the yttrium niobate (100) surface in P2_1, monoclinic (10.2 Å slab) was studied in HSE06@PBE, where its electron affinity equals 3.32 eV.
1T-PtSe2 in P-3m1 was studied in PBE+D3(BJ), where its mean density of states in a window of roughly ±0.2 eV centred on EF equals 0.239 states/eV per atom and its average band velocity magnitude at EF equals 4.747 10⁵ m/s.
Within optB86b-vdW, the CaGaGeH (11-20) surface in P3m1, trigonal (10.4 Å slab) (remark: doubtful: it includes the strain energy of another functional's geometry) is found to have an E_surf of 0.95 J/m^2.
InGaAl2P4 in P-4m2, tetragonal was studied in GW (G0W0@PBEsol), where its calculated largest energy gap near the Fermi level equals 2.196 eV and its calculated energy gap between occupied and unoccupied states equals 2.196 eV.
Within vdW-DF-cx, a neutral niobium monovacancy in Nb2AlC MAX phase in P6_3/mmc, hexagonal (32 atoms per supercell, pure elements as reference) (remark: doubtful: it includes the strain energy of another functional's geometry) is found to have a defect formation energy of 4.33 eV.
tungsten trisulfide in P4/ncc, tetragonal was studied in HSE06@PBE, where its calculated electronic band gap equals 1.40 eV.
Na2AgAuTeSe in Pmm2, orthorhombic was studied in DFT (PBEsol), where its mass per unit volume equals 6.740 g/cm³, its average nearest-neighbor distance equals 2.885 angstrom, its average distance from Ag to its 12 nearest neighbors equals 3.042 angstrom and its average distance from Au to its 12 nearest neighbors equals 3.042 angstrom.
A neutral nitrogen monovacancy in willemite-II silicon nitride (supercell size: 28 atoms, chemical potential limit: Si-rich) was studied in PBEsol+D3 (remark: doubtful: it includes the strain energy of another functional's geometry), where its defect formation energy equals 3.45 eV.
cubic diamond (carbon) was studied in HSE06@PBE, where its calculated electronic band gap equals 5.23 eV. When it is measured, the band gap is 5.4 eV (diamond, 298 K).
Within DFT (PBE), a neutral interstitial hydrogen atom in AuSn4 in C2/c, monoclinic (cell size N_atoms = 30) is found to have a mean density of states in a window of roughly ±0.4 eV centred on EF of 0.385 states/eV per atom.
Within vdW-DF, the magnesium metasilicate (100) surface in C2/m, monoclinic (18.5 Å slab) is found to have an electron affinity of 3.14 eV.
Within DFT-LDA, a neutral germanium monovacancy in GeSi2 in Imm2, orthorhombic (cell size N_atoms = 30) is found to have a calculated energy gap between occupied and unoccupied states of 0.000 eV.
Within DFT (PBE), CuPt-ordered InGaSb2 in R3m is found to have a ΔHf of -0.12 eV/atom.
C substituting for N (site 3 of 8) in YAl3N4 in Cm (12.5% C) was studied in DFT (PBEsol), where its total spin moment per cell equals 1 μB and its maximum local spin moment equals 0.421 μB.
Within DFT (PBEsol), the FeCoSi4 (001) surface in C2/m, monoclinic (12.9 Å slab) (remark: doubtful) is found to have a mean density of states in a window of roughly ±0.2 eV centred on EF of 0.575 states/eV per atom.
the In2AlP2As (11-20) surface in P3m1, trigonal (8.3 Å slab) was studied in rev-vdW-DF2, where its calculated electronic band gap equals 1.28 eV.
Au substituting for Pd (next to 2 Pd, 8 Si and 4 Ti) in TiMoPd2Si4 in P4/mmm (1 in 8) was studied in DFT (PBEsol), where its mean density of states in a window of roughly ±0.4 eV centred on EF equals 0.482 states/eV per atom.
the lithium metagermanate (110) surface in Cmc2_1, orthorhombic (4.8 Å slab) was studied in rigid-ion Morse (force field), where its E_surf equals 0.86 J/m^2.
Hf2Zr4CN5 in C2/m, monoclinic was studied in PET-MAD-S 1.6 (machine-learned potential), where its ΔHf equals -1.85 eV/atom.
Within DFT (PBEsol), a neutral molybdenum monovacancy in 2H-molybdenum disulfide (24-atom simulation cell, +1% equibiaxial strain parallel to (0001)) (remark: doubtful: the moment doesn't fit the electron count, so bands are partly filled on this k-mesh) is found to have a calculated energy gap between occupied and unoccupied states of 0.000 eV.
Within DFT (PBEsol), titanium dioxide in P4_2/nmc, tetragonal is found to have an average high-frequency dielectric constant of 8.088, a directionally averaged long-wavelength refractive index of 2.844 and a birefringence Δn (ne − no) of -0.447. Experiment gives TiO2 (phase not stated) a refractive index of 2.58 and a size of the birefringence of 0.287 (single crystal). Experiment gives TiO2 (rutile, P42/mnm) an electronic permittivity of 7.37 (weighted mean over directions).
CsRbPt3S4 in Fmm2, orthorhombic was studied in DFT (PBE) (remark: doubtful), where its me* equals 1.11 mₑ.
Within DFT-LDA, Si4Ge3Sn in P1, triclinic is found to have a calculated energy gap between occupied and unoccupied states of 0.169 eV and a calculated largest energy gap near the Fermi level of 0.241 eV.
Al substituting for Si in Ni4GeSi in Pmn21 (1 in 4) was studied in rev-vdW-DF2 (remark: doubtful: it includes the strain energy of another functional's geometry), where its substitution energy equals -0.10 eV.